{"compound": "AlPSe2S2", "space_group": "P222, orthorhombic", "method": "r²SCAN+rVV10", "density [g/cm³]": 2.86, "energy above competing phases [meV/atom]": 35, "cohesive energy [eV/atom]": 3.69}